AsTe<sub>2</sub>, (0001)-oriented film, about 11 Å thick, with sulfur in place of the outermost tellurium by r2SCAN (remark: doubtful) => density of electronic states g(E) within roughly 0.2 eV on either side of the Fermi level 0.549 states/eV per atom
monoclinic NaPSe<sub>3</sub> (space group No. 12) by r2SCAN (remark: doubtful) => harmonic average of the effective mass of holes over crystal directions 0.706 mₑ
tetragonal Ru<sub>2</sub>CoCuAl<sub>2</sub> (space group No. 123), (110) surface, 4.1 Å thick film by MACE-MPA-0 (machine-learned potential) => γ<sub>surf</sub> 1.77 J m⁻²
Hf3Si2 (space group P4/mbm), (101) surface, 4.8 Å film by GAM => work function 3.65 eV
trigonal WMoC (space group No. 164), (10-10) surface, 10.5 Å thick film by r2SCAN => work function 3.83 eV
rhombohedral Cd<sub>2</sub>AlBiO<sub>6</sub> (space group No. 146), neutral Bi-site vacancy (VBi), 40 atoms per supercell by HLE16 => cell spin magnetic moment 5 μ_B, largest local magnetic moment (spin contribution) 0.715 μ_B
triclinic FrBrCl<sub>3</sub> (space group No. 1), neutral Br-on-Cl antisite (BrCl) (site 4 of 6), 30 atoms per supercell, pure elements as reference by PET-MAD-S 1.6 (machine-learned potential) => formation energy -0.08 eV
orthorhombic Br3 Cs2 F2 I1 Ru1 (space group Fmm2, no. 42) by r2SCAN (remark: doubtful) => harmonic average of the effective mass of holes over crystal directions 2.396 mₑ
triclinic Rb<sub>4</sub>Ag<sub>2</sub>As<sub>2</sub>SeS<sub>7</sub> (space group No. 1), dopants on nearby sites by r2SCAN50 (remark: doubtful: it includes the strain energy of another functional's geometry) => E(pair) − E(isolated defects) 0.001 eV
ZrCo2P2, (100) film, about 7 Å thick (on the ordered crystal's own axes) by r2SCAN => density of electronic states g(E) within roughly 0.2 eV on either side of the Fermi level 0.567 states/eV per atom, spin polarization around the Fermi energy -19.53 %, largest local magnetic moment (spin contribution) 1.028 μ_B
cubic RuRhAlSi (space group No. 216), (110) surface, 4.2 Å thick film by PBEsol (remark: doubtful) => density of electronic states g(E) within roughly 0.2 eV on either side of the Fermi level 0.753 states/eV per atom
trigonal Ga<sub>3</sub>Al<sub>2</sub>SbN<sub>3</sub>As<sub>3</sub> (space group No. 157), (10-10) surface, 15.4 Å thick film by HSEsol => computed smallest direct gap 0.845 eV